Q: What does r2SCAN+rVV10 give for a freestanding sheet of PbAt2 (R-3m) (2-layer slab)?
A: The electron affinity is 3.81 eV.

Q: What does r²SCAN give for Cu substituting for Hg in BaPbHgO2Br2 (Cm) (1 in 4)?
A: The net spin moment of the cell is 1 μB and the largest spin moment on one atom is 0.573 μB.

Q: What does GGA-PBEsol give for neutral antisite Mg on the Ca sublattice (Mg_Ca) (next to 3 Ag, 6 Ca and 5 Mg) in Ca3Mg2Ag (C2/m) (36 atoms per supercell, pure elements as reference)?
A: The formation energy is 0.31 eV.

Task: estimate the GGA-PBEsol result for the neutral P vacancy (V_P) (site 1 of 2) in Sr4P2ClBr (P2/m) (32-atom host supercell) (remark: doubtful).
Answer: net spin moment of the cell 0.266 μB and largest spin moment on one atom 0.007 μB

Task: estimate the SOGGA result for Mn substituting for Ge in Fe3Ge (Pm-3m) (1 in 8) (remark: doubtful: it includes the strain energy of another functional's geometry).
Answer: substitution energy 1.72 eV

Q: What does HSE give for a (100)-oriented film of ordered Hg0.5Zn0.5Se (thickness ≈ 11 Å, indexed as {10-10} in the underlying hexagonal cell, S substituted for the outermost Se)?
A: The electron affinity is 4.36 eV.

Task: estimate the HSEsol result for In2GaAs3 (110) (C2221) (11.3 Å thick).
Answer: ionization energy 4.99 eV

Q: What does DD-r2SCANH give for As substituting for Ge in Ge2N2O (Cm) (1 in 12) (remark: doubtful)?
A: The calculated widest gap near the Fermi level is 2.753 eV.

Task: estimate the r2SCAN+SOC result for Ca2RuZn6 (0001) (P-3m1) (11.6 Å thick).
Answer: density of states within about 0.2 eV of the Fermi level 0.471 states/eV per atom

Task: estimate the PBEsol+SOC result for Te substituting for Cl in KAuCl2 (P63/mmc) (1 in 16).
Answer: net spin moment of the cell 1 μB, largest spin moment on one atom 0.363 μB and largest orbital moment on one atom, in size 0.338 μB

Task: estimate the HSE result for Cd substituting for Bi (Cd_Bi) (site 2 of 2) in CaBi2ZrO6 (R3) (site fraction 1/8).
Answer: calculated widest gap near the Fermi level 3.831 eV, calculated gap between filled and empty levels 0.000 eV, net spin moment of the cell 1 μB and largest spin moment on one atom 0.089 μB

Q: What does r²SCAN give for Pt substituting for Pd (Pt_Pd) (next to 4 Cr and 8 Pd) in CrPd6Ga (P4/mmm) (site fraction 1/24)?
A: The density of states within about 0.4 eV of the Fermi level is 0.932 states/eV per atom, the spin polarisation near the Fermi level is 33.31 %, the net spin moment of the cell is 11.41 μB and the largest spin moment on one atom is 3.315 μB.

Q: What does rev-vdW-DF2 give for titanium diselenide (TiSe2) (C2/m)?
A: The density of states within about 0.4 eV of the Fermi level is 0.347 states/eV per atom.

Q: What does rVV10 give for Nb2Sn3S10 (C2/m)?
A: The lowest optical phonon at the zone centre (negative if imaginary) is -89.46 cm⁻¹.

Task: estimate the GGA-PBEsol result for Ba2TiMoO6 (Fm-3m) (remark: doubtful).
Answer: density of states within about 0.4 eV of the Fermi level 0.388 states/eV per atom

Task: estimate the HISS+SOC result for ScHfIrPd (110) (F-43m) (11.5 Å thick).
Answer: work function 3.88 eV

Q: What does r²SCAN give for C substituting for N (C_N) (next to 3 Hf and 3 Mo) in HfZrMoN3 (P63mc) (site fraction 1/24)?
A: The substitution energy is 0.60 eV.

Q: What does HSE give for Ti2CrZn (110) (P4/mmm) (4.3 Å thick)?
A: The calculated band gap is 0.00 eV.

Q: What does HSE give for the (100) surface of MgAg2GeO4 (I-4) (5.0 Å film)?
A: The calculated band gap is 2.55 eV.

Task: estimate the PET-MAD-S 1.6 (machine-learned potential) result for the neutral S vacancy (V_S) (site 2 of 2) in Sn4S6SeTe (R3m) (24 atoms per supercell, pure elements as reference).
Answer: formation energy 1.71 eV

Q: What does LDA give for Zn3Se2Te (010) (Cc) (12.3 Å thick) (remark: doubtful: it includes the strain energy of another functional's geometry)?
A: The surface energy is 0.45 J/m2.

Q: What does HSE give for FrK2Au3Bi2 (R-3m)?
A: The lattice constant a is 6.535 Å, the lattice constant c is 22.52 Å, the density is 7.835 g/cm³, the mean distance to the nearest neighbour is 3.123 Å and the mean distance from Au to its 2 nearest neighbours is 2.754 Å.

Q: What does r2SCAN+rVV10 give for a neutral Ca-on-Cr antisite in CaCrP2O7 (P-1) (44-atom cell) (remark: not the ground state)?
A: The net spin moment of the cell is 12 μB and the largest spin moment on one atom is 3.307 μB.

Q: What does GGA-PBEsol give for As substituting for Sn (site 2 of 2) in Ca9Sn3O2 (P-3m1) (1 in 6)?
A: The substitution energy is 0.10 eV.

Task: estimate the r²SCAN result for Ca2Pb2Te3S (I4/mmm).
Answer: formation energy -1.25 eV/atom

Q: What does LDA give for neutral antisite Li on the Te sublattice (Li_Te) in Li3HTeO4 (P21/m) (36-atom host supercell)?
A: The net spin moment of the cell is 2.999 μB and the largest spin moment on one atom is 0.803 μB.

Q: What does GGA-PBEsol give for neutral O in an interstitial position (O_i) in Pd7Cu3 (C2/m) (Pd-rich environment, 30 atoms per supercell)?
A: The formation energy is 1.00 eV.

Q: What does GGA-PBEsol give for SrLa3Ag2Zn2 (Cm)?
A: The formation energy is -0.21 eV/atom.

Q: What does GGA-PBEsol give for the (110) surface of Mg2CuAl (P4mm) (4.2 Å film)?
A: The work function is 3.94 eV.

Q: What does HISS give for the (110) surface of CrRu2Zn (P4/mmm) (6.1 Å film)?
A: The calculated band gap is 0.00 eV.

Q: What does r²SCAN give for SrAuBi (11-20) (P-6m2) (14.3 Å thick)?
A: The density of states within about 0.2 eV of the Fermi level is 0.266 states/eV per atom.

Q: What does GGA-PBEsol give for a neutral Zn vacancy (site 1 of 5) in Mg2Zn5S7 (R3m) (42-atom cell) (remark: doubtful: the moment doesn't fit the electron count, so bands are partly filled on this k-mesh)?
A: The net spin moment of the cell is 0.888 μB and the largest spin moment on one atom is 0.130 μB.